First-principles data

AuTl2 [I4/mcm], (101) surface, 9.1 Å film by optB88-vdW => work function 3.66 eV
Al5 As1 Ga1 N4 P1 [No. 143] by PBE+D3 => volume 13.9 Å³ per atom
Ga1 Ge2 Te2 Tl1 [No. 160] by r2SCAN+D3(BJ) => theoretical gap between filled and empty levels 0.000 eV
ordered W0.5Mo0.5S2 [No. 164], Br_S defect (site 3 of 4), site fraction 1/32 by r2SCAN+rVV10 => substitution energy 2.00 eV